DFT results

Within r2SCAN meta-GGA, Se-substituted InGaZnO4 (R3m, 11.1% of the Ga sublattice, 1.4×10²¹ cm⁻³) (crystal with Ga and Zn in separate layers, periodic array of neutral dopants, at the undoped r2SCAN lattice, site symmetry m, no spin-orbit coupling) (remark: not checked against measurements; another form is close in energy, and other methods may prefer it) is found to have a mean energy of the majority-spin Se p level in the conduction band (above the valence band edge) of 4.37 eV, a bottom of the majority-spin Se p level in the conduction band (above the valence band edge) of 4.13 eV, a top of the majority-spin Se p level in the conduction band (above the valence band edge) of 4.58 eV, a filling of the majority-spin Se p level in the conduction band of 0.0 % and a share on Se of the majority-spin Se p level in the conduction band of 35 %.